DFT (r2SCAN) run on orthorhombic SrPdAu2Ge in Imm2, no. 44 finished: interband imaginary permittivity ε″ at 0.5 eV = 60, interband imaginary permittivity ε″ at 0.75 eV = 30, interband imaginary permittivity ε″ at 1 eV = 21, interband imaginary permittivity ε″ at 1.25 eV = 19, interband imaginary permittivity ε″ at 1.5 eV = 14, interband imaginary permittivity ε″ at 2 eV = 14
DFT (r2SCAN) run on monoclinic ordered Sc0.25Ga0.75N in Cm, no. 8 finished: n(Sc 3d) per atom summed over filled states = 1.4, DOS-weighted average of E − E_VBM over occupied Sc 3d states = -2.01 eV, n(Ga 4s) per atom summed over filled states = 0.8, DOS-weighted average of E − E_VBM over occupied Ga 4s states = -6.95 eV, n(Ga 4p) per atom summed over filled states = 1.0, DOS-weighted average of E − E_VBM over occupied Ga 4p states = -3.26 eV
DFT (r2SCAN) run on tetragonal LaZrTaIr2 in I-4m2, no. 119 finished: abs. cross section per particle volume (small sphere in water, 400–700 nm) = 14 μm²/μm³, abs. cross section per particle volume (small sphere in water, 700–1350 nm) = 6.1 μm²/μm³
DFT (r2SCAN) run on orthorhombic TiIrSn in Pnma, no. 62, 193Ir Mössbauer spectroscopy finished: Ir IS vs. Ir metal = -0.07 mm/s
DFT (r2SCAN) run on tetragonal MnGaGe in P4/nmm, no. 129 finished: ε′(633 nm) = 1.8, imaginary part of the relative permittivity at 633 nm = 19
DFT (r2SCAN) run on YAuIn in P63/mmc finished: n(In 5p) per atom summed over filled states = 2.3, DOS-weighted average of E − EF over occupied In 5p states = -2.89 eV
DFT (r2SCAN) run on La2Pd4Ge3P in P-4m2 finished: free-carrier plasma frequency = 4.06 eV, √⟨v_F²⟩ = 4.38 ×10⁵ m/s, ρ0λ product = 14.2 ×10⁻¹⁶ Ω m², lowest plasma frequency ωp = 2.66 eV, ωp,max = 4.60 eV, figure of merit ρλ along the optimal transport axis = 11.2 ×10⁻¹⁶ Ω m²
DFT (r2SCAN) run on Li2HgS2 in C2/m finished: Hg–S nearest-neighbor distance = 2.31 Å, Li–S nearest-neighbor distance = 2.42 Å